First-principles data

With DFT (r2SCAN), we obtain for barium tin oxide (BaSnO3) [C2/c, no. 15] a theoretical electronic band gap of 3.11 eV. In the lab, BaSnO3 (cubic perovskite, Pm-3m) shows a band gap of 2.99 eV (single crystal, 298 K, indirect, melt-grown, undoped, optical absorption).
With hybrid DFT (HSE06), we obtain for strontium silver gallium sulfide (SrAg2GaS4) [I-42m, no. 121] a theoretical electronic band gap of 0.00 eV.
Calculations on CuZn2Al [Pmmn] with HISS yield a theoretical electronic band gap of 0.00 eV.
With HSE12, we obtain for a (0001)-oriented surface of CrSi2-type NbGe2 (film 6.8 angstroms in thickness) a theoretical electronic band gap of 0.00 eV. Experiment gives bulk NbGe2 (CrSi2 type, P6222) a band gap of 0 eV (metallic, no gap).